Calculated properties

With GLLB-SC, we obtain for C6H6N2O4S (Cc) (+1.5% shear, axes [001] and [010]) a calculated smallest direct gap of 4.067 eV.
Calculations on IrRuZnGa (F-43m) with PBEsol yield a volume of 13 Å³/atom.
Calculations on NbReSTe3 (P3m1) with HSE06 yield a calculated band gap of 0.0 eV.
With rVV10, we obtain for C4H6N6O3 (C2/c) (+2.4% isotropic strain within the (001) plane) an energy relative to the unstrained cell of 1.290 meV/atom and a mean in-plane stress, positive in tension of 0.860 GPa.
Calculations on Pb2CoTeO6 (R-3) (+2.4% uniaxial strain along [0001]) with PBEsol+DMFT yield a calculated band gap of 2.5 eV.
With N12, we obtain for AgZn2GaTe4 (I-42m) a formation energy of -0.3 eV/atom.
Calculations on Ba2AgNiSb2 (P-6m2) with MACE-MPA-0 (machine-learned potential) yield a bulk modulus of 45 GPa.
With r2SCAN, we obtain for LaCoNb2O7Br (P4/mmm) (+1.5% biaxial strain in the (001) plane, other dimensions held) a mean distance to the nearest neighbour of 2.068 Å, a shortest distance from Br to its first shell of neighbours of 2.790 Å and a longest distance from Br to its first shell of neighbours of 2.790 Å.
Calculations on ScIrCoGe (F-43m) (at 20 GPa) with PBEsol yield a magnetic moment of 0.2 μB/atom.
With r2SCAN+D3(BJ), we obtain for Sr3Ru2O7 (I4/mmm) (-1% isotropic strain within the (110) plane) a magnetic moment of 0.3 μB/atom.
Calculations on LaZn2GaAl (Imm2) (at 4 GPa) with PET-OMat-S (machine-learned potential) yield a volume of 19 Å³/atom.
With SCAN, we obtain for Mg2Al2ZnS6 (C2/m) a hole mass (harmonic mean over directions) of 0.740 m_e.
Calculations on HfTaZr2Ge2 (P4mm) with PET-OMAD-S (machine-learned potential) yield a lowest optical phonon at the zone centre (negative if imaginary) of 69.03 cm⁻¹.
With r2SCAN, we obtain for Ca3Y (Cmmm) (at 8 GPa) a mean Fermi velocity of 1.994 10⁵ m/s.
Calculations on Mg3PtPd8 (R-3m) with HSE06 yield a density of states within about 0.4 eV of the Fermi level of 0.485 states/eV per atom.
With LDA, we obtain for Nb2WMo (Fm-3m) a calculated band gap of 0.0 eV.